compound; symmetry; functional; formation energy per atom [eV atom⁻¹]
PdSi2P3; Imm2; DFT (r2SCAN); -0.31